Simulation summary

1. Al₅Ni₃Fe₂ (C2/m), (010) surface plane, d_slab = 7.9 Å: DFT (PBE) (remark: doubtful) density of states N(E) averaged over approximately EF ± 0.2 eV 0.798 states/eV per atom
2. Co₆Ru (C2/m), (001) surface plane, d_slab = 16.4 Å: DFT (PBEsol) density of states N(E) averaged over approximately EF ± 0.2 eV 1.473 states/eV per atom, spin polarisation near the Fermi level -31.88 %, maximum atom-resolved spin moment 1.827 μB
3. dizirconium silicide (I4/mcm), (101) surface plane, d_slab = 6.2 Å: DFT (PBE) density of states N(E) averaged over approximately EF ± 0.2 eV 1.019 states/eV per atom
4. ordered In₀.₅Ga₀.₅Bi, slab model of the (001) surface, around 15 angstroms thick, outermost bismuth swapped out for antimony: DFT (PBE) (remark: doubtful) density of states N(E) averaged over approximately EF ± 0.2 eV 0.378 states/eV per atom
5. IrCoAl2, (110) film, about 8 Å thick, with Ni for the outermost Al: DFT (PBEsol) density of states N(E) averaged over approximately EF ± 0.2 eV 1.239 states/eV per atom, spin polarisation near the Fermi level -62.17 %, maximum atom-resolved spin moment 1.510 μB
6. CrB-type yttrium monosilicide (Cmcm), (100) surface plane, d_slab = 6.4 Å: DFT (PBE) density of states N(E) averaged over approximately EF ± 0.2 eV 0.983 states/eV per atom
7. NiPtGe₂ (Pmn2₁), (100) surface plane, d_slab = 7.3 Å: PW91 density of states N(E) averaged over approximately EF ± 0.2 eV 0.514 states/eV per atom
8. manganese (Fm3̄m), (111) surface plane, d_slab = 14.0 Å: DFT (PBE) (remark: doubtful) density of states N(E) averaged over approximately EF ± 0.2 eV 1.232 states/eV per atom
9. Sn₂CuAu (Pnnm), (001) surface plane, d_slab = 4.4 Å: DFT (PBEsol) density of states N(E) averaged over approximately EF ± 0.2 eV 0.570 states/eV per atom
10. Li3In (Fm-3m): DFT (PBEsol) density of states N(E) averaged over approximately EF ± 0.2 eV 0.392 states/eV per atom, average Fermi velocity 8.670 10⁵ m/s
11. 2H-tantalum disulfide (P6₃/mmc): AM05 density of states N(E) averaged over approximately EF ± 0.2 eV 0.738 states/eV per atom
12. PtSSe (P2₁/m): DFT-LDA (remark: doubtful) density of states N(E) averaged over approximately EF ± 0.2 eV 0.179 states/eV per atom
13. molybdenum monocarbide (F4̄3m): DFT (PBE) density of states N(E) averaged over approximately EF ± 0.2 eV 0.596 states/eV per atom, average Fermi velocity 3.825 10⁵ m/s
14. HfVNiSi2 (I-4m2), (100) surface, 7.5 Å film: RPBE density of states N(E) averaged over approximately EF ± 0.2 eV 0.899 states/eV per atom
15. WGeSi (C2/m), (100) surface plane, d_slab = 8.3 Å: DFT (PBEsol) density of states N(E) averaged over approximately EF ± 0.2 eV 0.532 states/eV per atom
16. iron (Fm3̄m), (111) surface plane, d_slab = 5.9 Å: DFT (PBEsol) (remark: doubtful) density of states N(E) averaged over approximately EF ± 0.2 eV 2.108 states/eV per atom, spin polarisation near the Fermi level 7.20 %, maximum atom-resolved spin moment 1.253 μB
17. PbRuFe₂ (Fm3̄m), (110) surface plane, d_slab = 6.5 Å: DFT (PBE) density of states N(E) averaged over approximately EF ± 0.2 eV 1.146 states/eV per atom, spin polarisation near the Fermi level -43.77 %, maximum atom-resolved spin moment 2.794 μB
18. hcp Pb (P63/mmc), (10-10) surface, 17.9 Å film: r2SCAN meta-GGA (remark: doubtful: this method may have relaxed the cell to another structure than the given one) density of states N(E) averaged over approximately EF ± 0.2 eV 0.473 states/eV per atom
19. MgLi₂ (Cmcm), (100) surface plane, d_slab = 9.8 Å: PBE+D3(BJ) density of states N(E) averaged over approximately EF ± 0.2 eV 0.497 states/eV per atom
20. PdMnGe (P6̄2m), (101̄0) surface plane, d_slab = 10.0 Å: DFT-LDA density of states N(E) averaged over approximately EF ± 0.2 eV 0.522 states/eV per atom, spin polarisation near the Fermi level -34.34 %, maximum atom-resolved spin moment 3.248 μB
21. Cu (Fm-3m), (111) surface, 12.6 Å film: RPBE density of states N(E) averaged over approximately EF ± 0.2 eV 0.319 states/eV per atom
22. Al₂NiRu (P4/mmm), (110) surface plane, d_slab = 4.2 Å: r2SCAN meta-GGA density of states N(E) averaged over approximately EF ± 0.2 eV 0.744 states/eV per atom
23. ZnCo (P6/mmm), (101̄0) surface plane, d_slab = 11.3 Å: DFT (PBE) density of states N(E) averaged over approximately EF ± 0.2 eV 0.843 states/eV per atom, spin polarisation near the Fermi level -64.49 %, maximum atom-resolved spin moment 1.512 μB
24. Al₄CuAu (I422), (100) surface plane, d_slab = 6.1 Å: DFT (PBE) density of states N(E) averaged over approximately EF ± 0.2 eV 0.458 states/eV per atom